Simulation summary

At the r2SCAN+rVV10 level, vacancy-compensated In-doped Pca2₁ ZrO2, In on 6.25% of cation sites and vacancies on 1.56% of O sites (one Zr30In2O63 quasi-random supercell as a single-domain (111) film, equibiaxial strain of -2%, Voigt axes set with 1 on the long axis and 3 on the polarization vector counted from the fluorite structure) (remark: not checked against measurements) shows an elastic tensor component C11 of 400 GPa, an elastic tensor component C22 of 391 GPa, an elastic tensor component C33 of 383 GPa, an elastic tensor component C23 of 137 GPa, an elastic tensor component C13 of 133 GPa and an elastic tensor component C12 of 171 GPa.
At the r²SCAN level, vacancy-compensated Sc-doped Pca2₁ Hf0.5Zr0.5O2, Sc on 12.5% of cation sites and vacancies on 3.12% of O sites ((001) film, equibiaxial strain 0%, one SQS realization, cell contents Hf14Zr14Sc4O62) (remark: not checked against measurements) shows a lattice parameter a of 5.235 angstrom, a b-axis lattice constant of 5.054 angstrom and a c lattice parameter of 5.096 angstrom.
At the scalar-relativistic r2SCAN level, an isolated Te⁰–I⁰ atom pair (lowest-lying electronic state obtained) shows an E(HOMO) at a distance of 1.4 Å of -3.62 eV, an E(HOMO) at a distance of 1.5 Å of -3.75 eV, an E(HOMO) at a distance of 1.6 Å of -3.87 eV, an E(HOMO) at a distance of 1.8 Å of -4.15 eV, an E(HOMO) at a distance of 2 Å of -4.46 eV and an E(HOMO) at a distance of 2.2 Å of -4.78 eV.
At the RPBE ΔSCF on r2SCAN+rVV10 geometries level, a surface W atom (bonded to H and 10 W; level with the adsorbate-free surface's top heavy atom; one of 2 alike) beside reacted HCl (split into Cl (on W) and H (on W)) on pristine W(110) (adsorbate coverage of 0.88 per nm²) (remark: its lab check passed, but had no case like this; other products may be lower) shows a W 4f7/2 BE (vs. E_F, one-point calibration to experiment) of 31.19 eV and a W 4f7/2 relative binding energy (substrate line set to zero) of -0.21 eV.
At the r2SCAN+rVV10 level, the reaction [C5H9O2]* + MoCl5 → Cl* + [C5H9O2]MoCl4* at a full inhibitor layer of pivalic acid (bound by tBuCOOH + OH* → C5H9O2* + H2O; 3.6 per nm²) on amorphous Al2O3 surface bearing 7.2 OH groups per nm² (supercell area of 1.11 nm²) (remark: not checked against measurements; from a constrained structure, not a true saddle; one patch of a glass that a learned potential made; the slab has a lower form) shows an apparent activation energy relative to the separated reactants of 3.03 eV and an activation energy from the adsorbed state of 3.45 eV.
According to PBE0-D3(BJ) on r2SCAN+rVV10 geometries, the reaction Hf-O + CH3OH → Hf-OCH3 + H-O of one molecule with one Hf-O bond in non-crystalline HfO2 (for one 2.17 Å bond chosen as representative, with 7 O around the Hf under attack and 4 Hf around the leaving O, at 101°, 106° and 130° to the bond) (remark: barely checked against measurements; a learned potential made the glass; other bonds change too; probably about 0.2 eV too low, to judge by coupled cluster on molecules; the search is unsure in glasses with a metal; the attacked bond doesn't fully break; a higher saddle may lie on the way) has an E_a (from the molecule's lowest state next to the bond) of 1.11 eV.
At the HSE06 ΔSCF on r2SCAN geometries level, a Zn atom (neighbours O at 1.95, 2.00 and 2.21 Å; H at 1.58 Å; nearest metal Ga at 3.11 Å; 1.58 Å from the defect) at interstitial H (charge -1; as H on metal; nearest metals Zn at 1.6 Å, Ga at 2.2 Å, Ga at 2.4 Å, Ga at 2.9 Å and Ga at 3.0 Å) in amorphous GaZnO_x (Ga/Zn = 1/1) (remark: not checked against measurements; a learned potential made the glass; usually not the lowest form at this charge; without the cell's charged background, about 0.2 eV higher per unit of positive charge) shows a ΔBE(Zn 2p) relative to the Zn mean in the defect-free film of 0.13 eV.
According to r2SCAN ΔSCF, a Ga atom (with a share of the trapped electrons; neighbours O at 1.88, 1.92 and 1.98 Å; nearest metal In at 2.69 Å; 1.51 Å from the defect) at an O vacancy (charge 0; the missing O was bonded to 1 In, 1 Ga and 1 Zn; nearest metals Ga at 1.5 Å, In at 1.9 Å, Zn at 2.5 Å, Ga at 3.4 Å and Zn at 3.5 Å) in amorphous indium gallium zinc oxide with an atomic ratio of In:Ga:Zn = 2:1:1 (remark: not checked against measurements; a learned potential made the glass) has a ΔBE(Ga 2p) relative to the Ga mean in the defect-free film of -0.41 eV.
According to scalar-relativistic r2SCAN, an isolated O⁰–Pb⁰ atom pair (most stable electronic state found, E = 0 for the dissociated atoms) (remark: not checked against measurements; lacks spin-orbit coupling, which matters here) has an interatomic potential at 1.5 Å of 0.781 eV, an interatomic potential at 1.6 Å of -2.285 eV and an interatomic potential at 1.8 Å of -4.783 eV.
According to r2SCAN-D4//ωB97X-D3(BJ), gaseous Co(SiCl3)(CO)2 (name: dicarbonyl(trichlorosilyl)cobalt) (remark: not checked against measurements) has a VDE of the anion of 3.45 eV.
At the RPBE//rev-vdW-DF2 level, the decomposition of adsorbed SiH3OC(CH3)(CHC(CH3)(O)) to adsorbed acetylacetonate and adsorbed SiH3 on the silicon-terminated (111) surface of NiSi2 (acac: acetylacetonate) (remark: a lower, chelated state may have been missed) shows an energy barrier for the surface reaction from the adsorbed initial state of 0.74 eV.
At the scalar-relativistic r2SCAN level, an isolated pair of neutral Sb and Re atoms (lowest electronic state found, the interaction energy over the bare nuclei's repulsion) (remark: not checked against measurements) shows a screening function at r = 0.4 Å of 0.0606, a screening function at r = 0.45 Å of 0.0472, a screening function at r = 0.5 Å of 0.0374, a screening function at r = 0.6 Å of 0.0246, a screening function at r = 0.7 Å of 0.0164 and a screening function at r = 0.8 Å of 0.0111.
According to rev-vdW-DF2//r2SCAN+rVV10, initially bare (10-10)-oriented GaN after a surface uptake of 4.1 × 10¹⁴ HCl/cm² (cell area 0.99 nm²) has a change in vacuum level on surface modification, aligned to the potential in the slab interior of 1.22 eV.
According to PBEsol ΔSCF on r2SCAN+rVV10 geometries, a C atom (bonded to 2 O and C) of intact adsorbed tBuCOOH on O-precovered Ru(0001) (0.25 ML, hcp sites, 2×2) (adsorbate coverage of 0.99 per nm²) (remark: its lab check passed, but had no case like this) has a C 1s BE (vs. E_F, one-point calibration to experiment) of 287.35 eV.
According to LAK + Boltzmann transport with a constant mean free path, the Li-Ir-Sn compound LiIrSn4 (I4/mcm, #140) (r2SCAN-relaxed structure) (remark: not checked against measurements) has an orbital contribution to the transverse MR ratio (3-axis avg., B·λ = 100 T·nm) of 6.1 %, an orbital contribution to the transverse MR ratio (3-axis avg., B·λ = 1000 T·nm) of 180 %, a longitudinal orbital magnetoresistance Δρ/ρ at Bℓ = 100 T nm, averaged over three axes of 2.9 % and a longitudinal orbital magnetoresistance Δρ/ρ at Bℓ = 1000 T nm, averaged over three axes of 33 %.
According to ωB97M-V//ωB97X-D3(BJ), the gas-phase dissociation SiMe2(vinyl)⁺ → SiMe2⁺ + C2H3 (remark: not checked against measurements) has a D(0 K) of 4.75 eV.
At the transition-state theory on optB88-vdW//r2SCAN+rVV10 level, the reaction [C5H13O2Si]* + Ru(tmm)(CO)3 → [C5H13O2Si]Ru(tmm)(CO)2* + CO (Ru(tmm)(CO)3 = tricarbonyl(trimethylenemethane)ruthenium) at a full inhibitor layer of trimethoxy(propyl)silane (bound by Si(nPr)(OMe)3 → SiC5H13O2* + CH2O* + ½ H2; 2.0 per nm²) on bare Mo(110) surface (cell footprint 1.54 nm², gas pressure set to 10 Pa) (remark: not checked against measurements; from a constrained structure, not a true saddle; with estimated vibrations) shows a log10 of the forward rate constant from the adsorbed state (s⁻¹) at 250 °C of -7.3.
At the scalar-relativistic CCSD(T) level, an isolated S⁰–Hf⁰ atom pair (lowest state identified, spin-unrestricted SCF) (remark: less sure, as one determinant describes the pair poorly; unlike r2SCAN's) shows a difference between the numbers of majority- and minority-spin electrons at 1.1 Å of 2.
According to PBE0-D3(BJ)/SMD//B3LYP-D4, aqueous-phase oxidation by the HO2⁻ anion of the Ge–H bond in SiGe modeled as a GeH2(SiH3)–H cluster (microsolvated by 3 additional waters, 1 mol/L etchant, concerted oxidation) (remark: this method missed its lab check; B3LYP-D4 and ωB97M-V disagree, so the saddle may be misplaced; ωB97M-V's barriers for Ge and SiGe are far above those from measured etch rates) has a Gibbs free energy barrier at 25 °C (largest rise from the reactants or any preceding minimum) of 112.4 kJ/mol and a log₁₀(k_TST/s⁻¹) per bond (25 °C, [etchant] = 1 M) of -6.9.
According to LAK on r2SCAN geometries, an In atom (with a share of the trapped electrons; neighbours O at 2.10, 2.10 and 2.13 Å; nearest metal Ga at 2.59 Å; 1.78 Å from the defect) at an O vacancy (charge 0; the missing O was bonded to 2 In and 1 Ga; nearest metals Ga at 1.5 Å, In at 1.8 Å, Zn at 3.2 Å, In at 3.3 Å and Zn at 3.4 Å) in amorphous In-Ga-Zn oxide (In:Ga:Zn = 5:1:6) (remark: such values missed their lab check, which had only other elements; a learned potential made the glass; includes a lasting rearrangement of the glass) has a ¹¹⁵In quadrupole coupling C_Q (eQV_zz/h) of -260 MHz and an EFG tensor asymmetry of 0.76.
According to ωB97M-V/SMD//B3LYP-D4, the aqueous cleavage of the Si-C bond of Si(OH)3-CH2NH2 (a cluster model of a low-k film, as made or after a plasma) by F⁻ (3 further explicit waters, etchant at 1 mol/L, associative path) (remark: this method missed its lab check; the change with temperature is unreliable) has a Gibbs free energy barrier at 80 °C (largest rise from the reactants or any preceding minimum) of 123.0 kJ/mol and a log₁₀(k_TST/s⁻¹) per bond (80 °C, [etchant] = 1 M) of -5.3.
At the optB88-vdW//rev-vdW-DF2 level, the surface step AlI* + H* → Al* + HI* on the Al/Ir-terminated IrAl(110) surface (remark: the same calculation in rev-vdW-DF2 missed its lab check; probably too high; only an estimate, as no saddle converged) shows an activation energy E_a (reference: reactants adsorbed separately) of 2.51 eV.
According to r2SCAN on r2SCAN+rVV10 geometries, a surface Ti atom (bonded to 8 Si, and to F of the adsorbate; level with the adsorbate-free surface's top heavy atom) beside intact adsorbed HF on clean (001) face of TiSi2 in the C54 structure (adsorbate coverage of 0.64 per nm²) (remark: the thin slab distorts; the surface is metastable, as it has a lower form) has a ground-state q_Bader(Ti) of 1.31 e and a net Bader charge of the core-ionized titanium atom, core-hole charge included of 0.91 e.
At the r2SCAN+rVV10 level, a shorted capacitor of tetragonal (P4mm) KNbO3 (001) between Ru-ended RuAl(001) electrodes (17 cation planes thick, ending in NbO2, CsCl-type RuAl strained to fit the film, abrupt single-domain model) (remark: not checked against measurements) shows an algebraically smaller principal strain of the electrode made commensurate with the film (compression negative) of -5.8 % and a major principal strain imposed on the electrode to fit the film (positive in tension) of -5.8 %.